First-principles data

According to DFT-PBEsol, TaPd3Te (space group Amm2) has a K_0 of 75 GPa. At the DFT-r2SCAN level, Bi2Tc10Ti12Ba (space group P4/mmm) shows a K_0 of 120 GPa. At the DFT-r2SCAN level, Ta3HfC4 (space group Pm-3m) shows a K_0 of 316 GPa. At the DFT-r2SCAN level, InRh2Sb (space group Fm-3m) shows a K_0 of 160 GPa. According to DFT-r2SCAN, W2TaC3 (space group P6_3/mmc) has a K_0 of 376 GPa. According to DFT-r2SCAN, Sr2(SO4)2·H2O (space group P3_1) has a K_0 of 44 GPa. At the DFT-PBEsol level, Hf5Sc18LaN24 (space group I4/mmm) shows a K_0 of 222 GPa. At the DFT-r2SCAN level, Ta3Sc6C8Br (space group P6_3/mmc) shows a K_0 of 180 GPa.